We ran rev-vdW-DF2//r2SCAN+rVV10 on the reaction Ni(CO)* + CO(g) → Ni(CO)2* at a top Ni atom (originally bonded to 5 Cl) on (10-14) surface of NiCl$_{2}$ (in-plane supercell area: 1.44 nm2) (remark: not checked against measurements) and found that its reaction energy of ligand uptake is 0.09 eV.

When the reaction Al* + F* + CH3SH(g) → Al(SCH3)* + HF(g) at the added Al atom (originally bonded to 5 F) on α-AlF3(01-12) with one added AlF3 unit (1.92 nm² cell) is calculated with HSE06-D3(BJ)//r2SCAN+rVV10 (remark: not checked against measurements), the reaction energy of ligand uptake is 0.44 eV.

We ran ωB97M-V//r2SCAN+rVV10 on the reaction Zn* + F* + HCl(g) → ZnCl* + HF(g) at the added Zn atom (originally bonded to 5 F) on ZnF$_{2}$(110) with a single extra ZnF$_{2}$ formula unit (in-plane supercell area: 1.65 nm2) (remark: not checked against measurements) and found that its reaction energy of ligand uptake is -0.42 eV.

When the reaction Zr(C2H5)* + F* + Zn(C2H5)2(g) → Zr(C2H5)2* + ZnF(C2H5)(g) at a top Zr atom (originally bonded to already come out onto the surface, 6.4 Å from its site, and has 6 F) on fluorinated (-111) surface of monoclinic ZrO$_{2}$ with 18.0 F atoms per nm² (rebuilt surface geometry, in-plane cell area 1.33 nm²) is calculated with rev-vdW-DF2//r2SCAN+rVV10 (remark: not checked against measurements; includes a rearrangement of the surface; the surface has many rebuilt forms, and lower ones may exist; the surface is metastable, as it has a lower form), the reaction energy of ligand uptake is 1.09 eV.